crystal; symmetry; case; method; strain perpendicular to the (0001) plane [%]
Nb3ReS4Se4; No. 156; -2% equibiaxial strain in (0001); r2SCAN+D3(BJ); 0.547
S7SeSn4; No. 160; +2.4% equibiaxial strain in (0001); DFT (PBEsol); -1.064
Ag3Cu2In; P-6m2; +3% biaxial strain in the (0001) plane; DFT (PBE); -2.434
CNZr2; No. 166; +1% equibiaxial strain in (0001); r2SCAN meta-GGA; -0.580
BaCd2P2; No. 164; -2.4% equibiaxial strain in (0001); DFT (PBE); 1.558
Al2C2Hf3Ti; No. 164; +0.75% equibiaxial strain in (0001); r2SCAN meta-GGA; -0.352
TiSn3S3Se5; P3m1; +1% biaxial strain in the (0001) plane; PBE+D3(BJ); -0.891
thallium bismuth selenide; No. 166; +2% equibiaxial strain in (0001); DFT (PBEsol); -2.328
CdGeSb2Se5; P3m1; +0.5% biaxial strain in the (0001) plane; rev-vdW-DF2; -0.568
InGaAsSb; R3m; -3% biaxial strain in the (0001) plane; DFT (PBE); 1.817
S5Sn2Te3W2; No. 156; -1% equibiaxial strain in (0001); r2SCAN+D3(BJ); 0.503
MoN3TaW; No. 146; +1.5% equibiaxial strain in (0001); DFT (PBE); -0.867